With r²SCAN+rVV10, we obtain for Y5Sb4Te (space group I4/m) an average net Bader charge per Y atom of 1.73 e, an average net Bader charge per Sb atom of -1.80 e and an average net Bader charge per Te atom of -1.45 e. Calculations on CePt2Al2 (space group P4/nmm) with r²SCAN yield an average net Bader charge per Ce atom of 1.62 e, an average net Bader charge per Pt atom of -2.65 e and an average net Bader charge per Al atom of 1.84 e. With r²SCAN+rVV10, we obtain for MnSn3Se4 (space group No. 65) an average net Bader charge per Mn atom of 1.16 e, an average net Bader charge per Sn atom of 0.92 e and an average net Bader charge per Se atom of -0.98 e. Calculations on La5FeAg2 (space group Pbam) with r²SCAN yield an average net Bader charge per La atom of 0.94 e, an average net Bader charge per Fe atom of -1.68 e and an average net Bader charge per Ag atom of -1.52 e. Calculations on RbAgSeCl6 (space group No. 149) with r²SCAN+rVV10 yield an average net Bader charge per Rb atom of 0.88 e, an average net Bader charge per Ag atom of 0.65 e, an average net Bader charge per Se atom of 1.30 e and an average net Bader charge per Cl atom of -0.47 e. Calculations on Er3Ir4Ge13 (space group No. 223) with r²SCAN yield an average net Bader charge per Er atom of 1.69 e, an average net Bader charge per Ir atom of -1.19 e and an average net Bader charge per Ge atom of -0.02 e. With r²SCAN, we obtain for Ga7Al5 (space group No. 12) an average net Bader charge per Ga atom of -0.34 e and an average net Bader charge per Al atom of 0.48 e. Calculations on Li2InSbI6 (space group No. 148) with r²SCAN+rVV10 yield an average net Bader charge per Li atom of 0.91 e, an average net Bader charge per In atom of 0.67 e, an average net Bader charge per Sb atom of 1.05 e and an average net Bader charge per I atom of -0.59 e. With r²SCAN, we obtain for InV3O9 (space group C2/c) an average net Bader charge per In atom of 2.12 e, an average net Bader charge per V atom of 2.31 e and an average net Bader charge per O atom of -1.01 e. With r²SCAN+U, we obtain for Ti3O5(SO3) (space group No. 1) an average net Bader charge per Ti atom of 2.37 e, an average net Bader charge per S atom of 2.63 e and an average net Bader charge per O atom of -1.22 e. Calculations on Ho2Be2SiO7 (space group P-421m) with r²SCAN yield an average net Bader charge per Ho atom of 2.24 e, an average net Bader charge per Be atom of 1.75 e, an average net Bader charge per Si atom of 3.32 e and an average net Bader charge per O atom of -1.62 e. With r²SCAN, we obtain for Ti2P (space group Pnma) an average net Bader charge per Ti atom of 1.04 e and an average net Bader charge per P atom of -2.08 e. Calculations on BaSrMgSe3 (space group No. 62) with r²SCAN+rVV10 yield an average net Bader charge per Ba atom of 1.45 e, an average net Bader charge per Sr atom of 1.53 e, an average net Bader charge per Mg atom of 1.64 e and an average net Bader charge per Se atom of -1.54 e. With r²SCAN, we obtain for Co2Pt (space group No. 8) an average net Bader charge per Co atom of 0.31 e and an average net Bader charge per Pt atom of -0.62 e. Calculations on MnRh3H4 (space group No. 221) with r²SCAN yield an average net Bader charge per Mn atom of 1.07 e, an average net Bader charge per Rh atom of -0.08 e and an average net Bader charge per H atom of -0.20 e. With r²SCAN, we obtain for Cs3SnF7 (space group No. 127) an average net Bader charge per Cs atom of 0.93 e, an average net Bader charge per Sn atom of 2.81 e and an average net Bader charge per F atom of -0.80 e.